Simulation summary

At the HSE06 level, Cu6BiCs4SbF22 [#8] shows a calculated energy gap of 3.34 eV.

According to HSE06, KGe2N3 [#36] has a calculated energy gap of 3.25 eV.

At the r²SCAN level, Sc2RhIr11Sn2B2 [Cm] shows a calculated energy gap of 0.00 eV.

At the r²SCAN level, Al3MnMg2 [#53] shows a calculated energy gap of 0.00 eV.